Computed values

| compound | symmetry | system | theory | remark | result | experiment |
|---|---|---|---|---|---|---|
| MgPtAgGa | F-43m | lithium replacing magnesium, 1 out of 8 | HISS | - | average DOS within approximately ±0.4 eV of the Fermi level 0.262 states/eV per atom | - |
| InAl3P2As2 | Amm2 | neutral arsenic-site vacancy (next to 2 Al and 2 In), 32-atom supercell | rVV10 | doubtful: the moment doesn't fit the electron count, so bands are partly filled on this k-mesh | total magnetic moment per cell 0.701 μ_B; maximum atom-resolved spin moment 0.047 μ_B | - |
| Pb3STe2 | C2/m | - | GW (G0W0 from r2SCAN) | - | calculated electronic band gap 0.88 eV | - |
| Y6Sn3N2 | I4/mmm | - | DFT (PBEsol) | - | average DOS within approximately ±0.4 eV of the Fermi level 0.215 states/eV per atom | - |
| RuCuZn2 | C2/m | neutral zinc-on-copper antisite defect, relative to the pure elements, supercell of 36 atoms | BEEF-vdW | doubtful: it includes the strain energy of another functional's geometry | energy of formation 0.23 eV | - |
| CaLa3Se4 | Cmmm | iodine replacing selenium (next to 2 Ca and 4 La), 1 out of 16 | DFT (r2SCAN) | - | substitutional energy 2.09 eV | - |
| Y8CP3Se3 | R-3m | zirconium replacing yttrium (6-fold site), 1 out of 16 | DFT (PBEsol) | - | average DOS within approximately ±0.4 eV of the Fermi level 0.489 states/eV per atom | - |
| Y4Au3Al | Pmm2 | zinc replacing gold (site 1 of 3), 1 out of 12 | OFR2 | doubtful: it includes the strain energy of another functional's geometry | substitutional energy 1.08 eV | - |
| AgGaTe2 | P21/c | (100) surface, 7.6 Å film | hybrid DFT (HSE06) | - | calculated smallest direct gap 2.425 eV | bulk AgGaTe2 (chalcopyrite, I-42d): band gap 1.32 eV (300 K) |
| chromium pentafluoride | Pbcm | - | M08-HX | doubtful | calculated widest band gap in the vicinity of the Fermi level 7.014 eV | - |
| magnesium orthosilicate | P-3m1 | rhodium replacing magnesium (site 1 of 2), 1 out of 12 | DFT (PBEsol) | - | calculated widest band gap in the vicinity of the Fermi level 1.823 eV; calculated electronic gap between occupied and empty levels 0.000 eV | undoped Mg2SiO4 (forsterite, Pnma): optical gap 7.5 eV (single crystal, onset of absorption, possibly excitonic, band gap may be higher, optical transmission) |
| Ti4AuGa3 | P4/mmm | indium replacing gallium (site 2 of 2), 1 out of 12 | PET-OMat-S (machine-learned potential) | - | substitutional energy 0.88 eV | - |
| ilmenite-type zinc metasilicate | - | ruthenium replacing silicon, 1 out of 8 | hybrid DFT (HSE06) | doubtful | calculated widest band gap in the vicinity of the Fermi level 2.358 eV | - |
| Au3Cu7(100) surface | C2/m | 6.6 Å slab | DFT (r2SCAN) | - | specific surface energy 1.47 J/m2 | - |
| TiPdAu2 | Pmmn | - | PET-OMat-S (machine-learned potential) | - | GH 49.11 GPa; polycrystalline Young's modulus (Hill) 133.5 GPa; VRH Poisson's ratio 0.359; longitudinal acoustic velocity (polycrystalline average) 4.021 km s⁻¹; polycrystalline transverse sound velocity 1.884 km s⁻¹; θD from the mean sound velocity 248.3 K | - |
| sodium tetraselenide | I-42d | magnesium replacing sodium (site 1 of 2), 1 out of 16 | r2SCAN+D3(BJ) | - | calculated electronic gap between occupied and empty levels 0.000 eV | - |